Calculated properties

SbTe₂ in P3̄m1; r2SCAN meta-GGA; net transport spin polarization along the majority-spin direction: 0.00 %; minimum directional plasma frequency: 6.94 eV; max. eigenvalue of the ωp tensor: 8.13 eV; ρ × λ: 10.1 10⁻¹⁶ Ω m²; product of bulk resistivity and mean free path along the most favourable axis: 8.6 10⁻¹⁶ Ω m²; resistivity–mean free path product along the least favorable axis: 11.0 10⁻¹⁶ Ω m²
In₃MgSr₄ in Im3̄m; r2SCAN meta-GGA; net transport spin polarization along the majority-spin direction: 0.00 %; minimum directional plasma frequency: 3.39 eV; max. eigenvalue of the ωp tensor: 3.39 eV; ρ × λ: 33.5 10⁻¹⁶ Ω m²; product of bulk resistivity and mean free path along the most favourable axis: 33.5 10⁻¹⁶ Ω m²; resistivity–mean free path product along the least favorable axis: 33.5 10⁻¹⁶ Ω m²
Cu₂Sc₂P₃ in R3̄m; r2SCAN meta-GGA; net transport spin polarization along the majority-spin direction: 0.00 %; minimum directional plasma frequency: 2.21 eV; max. eigenvalue of the ωp tensor: 3.59 eV; ρ × λ: 22.5 10⁻¹⁶ Ω m²; product of bulk resistivity and mean free path along the most favourable axis: 18.9 10⁻¹⁶ Ω m²; resistivity–mean free path product along the least favorable axis: 36.9 10⁻¹⁶ Ω m²
AlAu in Pnma; r2SCAN meta-GGA; net transport spin polarization along the majority-spin direction: 0.00 %; minimum directional plasma frequency: 5.36 eV; max. eigenvalue of the ωp tensor: 7.98 eV; ρ × λ: 13.4 10⁻¹⁶ Ω m²; product of bulk resistivity and mean free path along the most favourable axis: 9.9 10⁻¹⁶ Ω m²; resistivity–mean free path product along the least favorable axis: 18.6 10⁻¹⁶ Ω m²
CuRuY in Pnma; r2SCAN meta-GGA; net transport spin polarization along the majority-spin direction: 0.00 %; minimum directional plasma frequency: 1.27 eV; max. eigenvalue of the ωp tensor: 2.00 eV; ρ × λ: 45.6 10⁻¹⁶ Ω m²; product of bulk resistivity and mean free path along the most favourable axis: 34.9 10⁻¹⁶ Ω m²; resistivity–mean free path product along the least favorable axis: 63.0 10⁻¹⁶ Ω m²
Be₂Cu in Fddd; r2SCAN meta-GGA; net transport spin polarization along the majority-spin direction: 0.00 %; minimum directional plasma frequency: 7.05 eV; max. eigenvalue of the ωp tensor: 8.85 eV; ρ × λ: 8.6 10⁻¹⁶ Ω m²; product of bulk resistivity and mean free path along the most favourable axis: 7.4 10⁻¹⁶ Ω m²; resistivity–mean free path product along the least favorable axis: 11.2 10⁻¹⁶ Ω m²
GaBa in R3̄m; r²SCAN+rVV10; net transport spin polarization along the majority-spin direction: 0.00 %; rms Fermi velocity: 3.65 10⁵ m/s; minimum directional plasma frequency: 1.46 eV; ρ × λ: 77.6 10⁻¹⁶ Ω m²; product of bulk resistivity and mean free path along the most favourable axis: 70.0 10⁻¹⁶ Ω m²; resistivity–mean free path product along the least favorable axis: 99.2 10⁻¹⁶ Ω m²
Sc₃Te₂S₂ in C2/m; r²SCAN+rVV10; net transport spin polarization along the majority-spin direction: 0.00 %; rms Fermi velocity: 5.04 10⁵ m/s; minimum directional plasma frequency: 2.25 eV; ρ × λ: 31.2 10⁻¹⁶ Ω m²; product of bulk resistivity and mean free path along the most favourable axis: 19.7 10⁻¹⁶ Ω m²; resistivity–mean free path product along the least favorable axis: 48.8 10⁻¹⁶ Ω m²
LiZr3Te6 in P-3m1; r²SCAN+rVV10; net transport spin polarization along the majority-spin direction: 0.00 %; rms Fermi velocity: 4.48 10⁵ m/s; minimum directional plasma frequency: 0.71 eV; ρ × λ: 36.4 10⁻¹⁶ Ω m²; product of bulk resistivity and mean free path along the most favourable axis: 24.9 10⁻¹⁶ Ω m²; resistivity–mean free path product along the least favorable axis: 442.9 10⁻¹⁶ Ω m²
Cd₂Pt₃ in I4/mmm; r2SCAN meta-GGA; net transport spin polarization along the majority-spin direction: 0.00 %; minimum directional plasma frequency: 4.93 eV; max. eigenvalue of the ωp tensor: 7.02 eV; ρ × λ: 10.1 10⁻¹⁶ Ω m²; product of bulk resistivity and mean free path along the most favourable axis: 8.1 10⁻¹⁶ Ω m²; resistivity–mean free path product along the least favorable axis: 19.7 10⁻¹⁶ Ω m²
Hf₃ScN₄ in Pm3̄m; r2SCAN meta-GGA; net transport spin polarization along the majority-spin direction: 0.00 %; minimum directional plasma frequency: 8.01 eV; max. eigenvalue of the ωp tensor: 8.01 eV; ρ × λ: 8.3 10⁻¹⁶ Ω m²; product of bulk resistivity and mean free path along the most favourable axis: 8.3 10⁻¹⁶ Ω m²; resistivity–mean free path product along the least favorable axis: 8.3 10⁻¹⁶ Ω m²
InPd₅P in P4/mmm; r2SCAN meta-GGA; net transport spin polarization along the majority-spin direction: 0.00 %; minimum directional plasma frequency: 3.15 eV; max. eigenvalue of the ωp tensor: 3.83 eV; ρ × λ: 29.9 10⁻¹⁶ Ω m²; product of bulk resistivity and mean free path along the most favourable axis: 22.4 10⁻¹⁶ Ω m²; resistivity–mean free path product along the least favorable axis: 36.0 10⁻¹⁶ Ω m²
ZrYN₂ in R3̄m; r2SCAN meta-GGA; net transport spin polarization along the majority-spin direction: 0.00 %; minimum directional plasma frequency: 5.93 eV; max. eigenvalue of the ωp tensor: 6.35 eV; ρ × λ: 12.2 10⁻¹⁶ Ω m²; product of bulk resistivity and mean free path along the most favourable axis: 11.0 10⁻¹⁶ Ω m²; resistivity–mean free path product along the least favorable axis: 12.9 10⁻¹⁶ Ω m²
Ru₃Nb₂Li in P3̄m1; r2SCAN meta-GGA; net transport spin polarization along the majority-spin direction: 0.00 %; minimum directional plasma frequency: 4.12 eV; max. eigenvalue of the ωp tensor: 5.66 eV; ρ × λ: 16.6 10⁻¹⁶ Ω m²; product of bulk resistivity and mean free path along the most favourable axis: 11.0 10⁻¹⁶ Ω m²; resistivity–mean free path product along the least favorable axis: 22.1 10⁻¹⁶ Ω m²
Cu₄CaAs₂ in R3̄m; r2SCAN meta-GGA; net transport spin polarization along the majority-spin direction: 0.00 %; minimum directional plasma frequency: 2.99 eV; max. eigenvalue of the ωp tensor: 3.27 eV; ρ × λ: 30.1 10⁻¹⁶ Ω m²; product of bulk resistivity and mean free path along the most favourable axis: 28.4 10⁻¹⁶ Ω m²; resistivity–mean free path product along the least favorable axis: 34.1 10⁻¹⁶ Ω m²
Nb3Te2 in I4/mmm; r²SCAN+rVV10; net transport spin polarization along the majority-spin direction: 0.00 %; rms Fermi velocity: 5.45 10⁵ m/s; minimum directional plasma frequency: 1.53 eV; ρ × λ: 17.5 10⁻¹⁶ Ω m²; product of bulk resistivity and mean free path along the most favourable axis: 12.4 10⁻¹⁶ Ω m²; resistivity–mean free path product along the least favorable axis: 95.0 10⁻¹⁶ Ω m²
Mg2Pd3Au in Cmmm; r2SCAN meta-GGA; net transport spin polarization along the majority-spin direction: 0.00 %; minimum directional plasma frequency: 5.27 eV; max. eigenvalue of the ωp tensor: 6.87 eV; ρ × λ: 13.5 10⁻¹⁶ Ω m²; product of bulk resistivity and mean free path along the most favourable axis: 10.8 10⁻¹⁶ Ω m²; resistivity–mean free path product along the least favorable axis: 16.5 10⁻¹⁶ Ω m²
TiTe₃ in P2₁/m; r²SCAN+rVV10; net transport spin polarization along the majority-spin direction: 0.00 %; rms Fermi velocity: 6.50 10⁵ m/s; minimum directional plasma frequency: 0.80 eV; ρ × λ: 27.5 10⁻¹⁶ Ω m²; product of bulk resistivity and mean free path along the most favourable axis: 13.2 10⁻¹⁶ Ω m²; resistivity–mean free path product along the least favorable axis: 298.7 10⁻¹⁶ Ω m²
CoSc₂ in I4/mcm; r2SCAN meta-GGA; net transport spin polarization along the majority-spin direction: 0.00 %; minimum directional plasma frequency: 1.55 eV; max. eigenvalue of the ωp tensor: 2.65 eV; ρ × λ: 19.6 10⁻¹⁶ Ω m²; product of bulk resistivity and mean free path along the most favourable axis: 15.3 10⁻¹⁶ Ω m²; resistivity–mean free path product along the least favorable axis: 45.8 10⁻¹⁶ Ω m²
antiperovskite Y3TlC in Pm-3m; r2SCAN meta-GGA; net transport spin polarization along the majority-spin direction: 0.00 %; minimum directional plasma frequency: 0.59 eV; max. eigenvalue of the ωp tensor: 0.59 eV; ρ × λ: 380.9 10⁻¹⁶ Ω m²; product of bulk resistivity and mean free path along the most favourable axis: 380.9 10⁻¹⁶ Ω m²; resistivity–mean free path product along the least favorable axis: 380.9 10⁻¹⁶ Ω m²
Ta₄CN₃ in Pm3̄m; r2SCAN meta-GGA; net transport spin polarization along the majority-spin direction: 0.00 %; minimum directional plasma frequency: 9.66 eV; max. eigenvalue of the ωp tensor: 9.66 eV; ρ × λ: 5.4 10⁻¹⁶ Ω m²; product of bulk resistivity and mean free path along the most favourable axis: 5.4 10⁻¹⁶ Ω m²; resistivity–mean free path product along the least favorable axis: 5.4 10⁻¹⁶ Ω m²
Ni₂SbTe in P6̄m2; r2SCAN meta-GGA; net transport spin polarization along the majority-spin direction: 0.00 %; minimum directional plasma frequency: 5.15 eV; max. eigenvalue of the ωp tensor: 5.54 eV; ρ × λ: 10.4 10⁻¹⁶ Ω m²; product of bulk resistivity and mean free path along the most favourable axis: 10.0 10⁻¹⁶ Ω m²; resistivity–mean free path product along the least favorable axis: 11.2 10⁻¹⁶ Ω m²
Ni₃GeH in Pm3̄m; r²SCAN+rVV10; net transport spin polarization along the majority-spin direction: 19 %; rms Fermi velocity: 3.20 10⁵ m/s; minimum directional plasma frequency: 4.70 eV; ρ × λ: 8.1 10⁻¹⁶ Ω m²; product of bulk resistivity and mean free path along the most favourable axis: 8.1 10⁻¹⁶ Ω m²; resistivity–mean free path product along the least favorable axis: 8.1 10⁻¹⁶ Ω m²
CuNiSc in Cmcm; r2SCAN meta-GGA; net transport spin polarization along the majority-spin direction: 0.00 %; minimum directional plasma frequency: 3.71 eV; max. eigenvalue of the ωp tensor: 4.45 eV; ρ × λ: 11.4 10⁻¹⁶ Ω m²; product of bulk resistivity and mean free path along the most favourable axis: 9.6 10⁻¹⁶ Ω m²; resistivity–mean free path product along the least favorable axis: 15.2 10⁻¹⁶ Ω m²